First-principles data

Ba2Hg4Si3GeO14 in Pm was studied in r²SCAN, where its E_form equals -2.06 eV/atom.
Li8SF6 in R-3, no. 148 was studied in PET-MAD-S 1.6+D3(BJ) (machine-learned potential), where its shear modulus (VRH average) equals 22.86 GPa, its isotropic Young's modulus in the Voigt–Reuss–Hill (VRH) scheme equals 59.64 GPa, its C11 equals 101.0 GPa, its C12 equals 45.77 GPa, its C13 equals 26.23 GPa and its C33 equals 71.92 GPa.
CH3Cl in Cmc21, no. 36 (at 6 GPa) was studied in vdW-DF3-opt2, where its atomic volume equals 8.7 Å³/atom.
Within LDA, HfVCoSi2 in I-4m2 (remark: doubtful; without LO-TO splitting) is found to have a top zone-centre optical mode of 540 cm⁻¹.
Ba3SrSn2O6 in P-3m1 was studied in r²SCAN+rVV10, where its E_form equals -2.54 eV/atom.
Ti2CN in C2/m, no. 12 (under uniaxial strain of -3% in the [100] direction) was studied in r²SCAN, where its theoretical bandgap equals 0.00 eV.
Ba2MgN6C6O6 in R-3, no. 148 was studied in HSE06+BSE, where its binding energy E_b of the lowest-energy direct exciton equals 1.751 eV, its E_X (lowest bright state) equals 4.179 eV and its BSE refractive index at 589 nm equals 1.929.
Re6CoNi in P-6m2, no. 187 was studied in GGA-PBEsol, where its E_form equals 0.05 eV/atom.
Within AM05, Y2FeC in Immm, no. 71 (AFM stacking of FM (001) layers) is found to have a net magnetization of 0.00 μB per atom.
Within r²SCAN, GaAlBi2 in Pmm2 (+3% biaxial strain in the (001) plane, other dimensions held) is found to have a mean nearest-neighbor separation of 2.809 Å, a min. Ga–1NN distance of 2.806 Å and a longest Ga–neighbour distance in the first coordination sphere of 2.811 Å.
SnGeC4 in P-3m1 was studied in GGA-PBEsol, where its E_form equals 0.62 eV/atom.
Within GGA-PBEsol, NbMoF6 in P4/mmm, no. 123 (remark: doubtful: the cell isn't fully relaxed) is found to have an atomic volume of 16.5 Å³/atom.
Within PBEsol+DMFT, NdRh2Cd in Pmma, no. 51 is found to have a largest long-lived d-shell local moment in the paramagnetic state of 0.127 μB, a maximum equal-time d-shell moment of 1.224 μB and a quasiparticle mass renormalization of 1.157.
Nb4Pb3 in I4/mmm, no. 139 was studied in GGA-PBEsol, where its near-Fermi-level density of states (DOS, window half-width ≈ 0.2 eV) equals 0.645 states/eV per atom.
ordered Cd2SnS0.5Te2.5 in P3m1, no. 156 was studied in GGA-PBEsol, where its atomic volume equals 26.9 Å³/atom.
Within r²SCAN, Fe4Co5 in I4/mmm is found to have a net magnetization of 2.31 μB per atom.
Within SCAN+rVV10, V4TiC5 in R-3m, no. 166 is found to have a near-Fermi-level density of states (DOS, window half-width ≈ 0.2 eV) of 0.392 states/eV per atom.
Sc2Rh4Cu2B in I4/mmm, no. 139 was studied in MACE-MPA-0 (machine-learned potential), where its shear modulus (VRH average) equals 50.04 GPa, its isotropic Young's modulus in the Voigt–Reuss–Hill (VRH) scheme equals 136.2 GPa, its C11 equals 282.4 GPa, its C12 equals 84.70 GPa, its C13 equals 128.2 GPa and its C33 equals 225.1 GPa.
MgAuP in P63/mmc, no. 194 was studied in GGA-PBEsol, where its atomic volume equals 18.0 Å³/atom.
Within PET-OMat-S (machine-learned potential), KScTe2 in R-3m, no. 166 is found to have an atomic volume of 33.1 Å³/atom.
FeBiO4 in I41/a (at 6 GPa) was studied in r²SCAN, where its lattice constant a equals 5.049 Å, its c-axis lattice parameter equals 10.96 Å, its mass density equals 7.813 g/cm³ and its mean nearest-neighbor separation equals 1.832 Å.
Within MACE-MPA-0 (machine-learned potential), Nb2FeNi9 in P4/mmm (remark: without LO-TO splitting) is found to have a top zone-centre optical mode of 252 cm⁻¹.
Measurements on unstrained CdS (P63mc) find a hole mass of 0.8 m_e (300 K). wurtzite cadmium sulphide in P63mc, no. 186 (uniaxially strained by +1% along [1-100], zero transverse strain) was studied in mBEEF, where its harmonic mean of the directional hole effective masses equals 0.528 m₀, its energy relative to the unstrained structure equals 0.266 meV atom⁻¹ and its uniaxial tensile stress (negative in compression) equals 0.811 GPa.
HfNbSe2Te2 in P3m1 was studied in BEEF-vdW, where its near-Fermi-level density of states (DOS, window half-width ≈ 0.2 eV) equals 0.570 states/eV per atom.
Within PET-OMat-S (machine-learned potential), Mo3Ru4Zn in R-3m, no. 166 (remark: without LO-TO splitting) is found to have a top zone-centre optical mode of 240 cm⁻¹.
Nb2Cu in P63/mmc, no. 194 (at 10 GPa) was studied in r²SCAN, where its atomic volume equals 15.2 Å³/atom.
As measured, CsHSe (Pm-3m) has a formation enthalpy of -36.7 kcal/mol (298 K). Within RPA@r²SCAN, CsHSe in P21/m, no. 11 is found to have an E_form of -0.85 eV/atom.
C3H9ClGe in P21/m, no. 11 (at 4 GPa) was studied in LDA, where its m_e* equals 1.24 m₀.
In the lab, unstrained SiC (cubic, F-43m) shows a smallest direct gap of 6.0 eV (300 K). Within TASK, 8H-silicon carbide ((11-20)-plane biaxial strain: -2.4%) is found to have a theoretical direct band gap of 3.579 eV.
TaNbPdTe6 in Cm was studied in LDA, where its near-Fermi-level density of states (DOS, window half-width ≈ 0.2 eV) equals 0.304 states/eV per atom.
Within sX-LDA, V2MoS6 in P-6m2 is found to have a net magnetization of 0.23 μB per atom.
NaLaHf2O6 in P4/mmm, no. 123 was studied in revTPSS (remark: doubtful: it includes the strain energy of another functional's geometry), where its E_form equals -3.27 eV/atom.